First-principles data

With r²SCAN+rVV10, we obtain for the reaction Si-O + HBr → Si-Br + H-O of one molecule with one Si-O bond in SiOₓ (amorphous, x = 1.75, cell formula Si40O70) (at one 1.65 Å bond picked for a low transition state, with the attacked Si bonded to 3 O and 1 Si, and the leaving O to 2 Si at an angle of 135° to the bond, before the molecule comes) (remark: the glass is a bond-switching model) a Bader charge of the attacked Si of 2.45 e and a Bader charge of the leaving O of -1.64 e. Calculations on the reaction Si-O + HBr → Si-Br + H-O of one molecule with one Si-O bond in amorphous Si40O40N18C10H14 cell representing SiOCN with 11 at.% H (at one 1.67 Å bond picked for a low product, with the attacked Si bonded to 3 O and 1 C, and the leaving O to 2 Si at an angle of 153° to the bond, in the product) with r²SCAN+rVV10 (remark: the glass is a bond-switching model) yield a Bader charge of the attacked Si of 2.98 e, a Bader charge of the leaving O of -1.46 e, a Bader charge of the molecule's Br of -0.68 e and a Bader charge of the transferred H of 0.63 e. Calculations on the reaction Si-CH3 + CH3OH → Si-OCH3 + CH4 of one molecule with one Si-CH3 bond in low-k organosilicate glass (SiCOH) with a 1:3 CH3:Si ratio (Si30C10O55H30 supercell) (product state for one representative 1.84 Å Si–C bond, attacked Si initially coordinated by 3 O and 1 C, leaving C by 3 H and 1 Si at 109°, 111° and 112° to that bond) with r²SCAN+rVV10 (remark: the glass is a bond-switching model) yield a Bader charge of the attacked Si of 3.26 e and a Bader charge of the molecule's O of -1.40 e. With r²SCAN+rVV10, we obtain for the reaction Si-O + CH3OH → Si-OCH3 + H-O of one molecule with one Si-O bond in CH2-bridged OSG (SiCOH) with CH2 at 25% of the bridging sites (modeled as Si32C16O48H32) (product of attack on a representative 1.62 Å Si–O bond, attacked Si initially coordinated by 4 O, leaving O by 2 Si at 128° to that bond) (remark: the glass is a bond-switching model) a Bader charge of the attacked Si of 3.26 e, a Bader charge of the leaving O of -1.48 e, a Bader charge of the molecule's O of -1.40 e and a Bader charge of the transferred H of 0.66 e. With r²SCAN+rVV10, we obtain for the reaction Si-O + CH3OH → Si-OCH3 + H-O of one molecule with one Si-O bond in SiO2 (amorphous, Si:OH = 6:1, model formula Si36O75H6) (one typical site, d(Si–O) = 1.62 Å, ∠Si–O–Si = 128°, attacked Si coordination 4 O, leaving O coordination 2 Si, molecule not yet present) (remark: the glass is a bond-switching model) a Bader charge of the attacked Si of 3.26 e and a Bader charge of the leaving O of -1.63 e.